DFT results

| Compound | Symmetry | Theory | Cell volume per atom [Å^3/atom] |
|---|---|---|---|
| Si2CGe | P3m1 | r²SCAN | 15.2 |